Calculated properties

compound & method & remark & result \\
\hline
single chromium atom on free-standing graphene with a C monovacancy under a 2% biaxial tensile strain & RPBE on r2SCAN+rVV10 geometries & the same calculation in r2SCAN+rVV10 missed its lab check & energy at the most stable site relative to an adatom on the pristine sheet -6.14 eV; energy relative to an adatom on the pristine sheet at the transition state for passing through -3.23 eV \\
one Si atom on unsupported defective graphene (single C vacancy) & r2SCAN+rVV10 & barely checked against measurements & energy relative to an adatom on the pristine sheet, at its deepest site -8.11 eV \\
one H atom on free-standing monolayer 1H-WS2 with one S vacancy in the upper face & RPBE-D3(0) on r2SCAN+rVV10 geometries & r2SCAN+rVV10 missed the one such barrier measured; partly strain, at r2SCAN+rVV10's lattice constant & transition-state energy for passing through, relative to an adatom on the pristine sheet 0.30 eV \\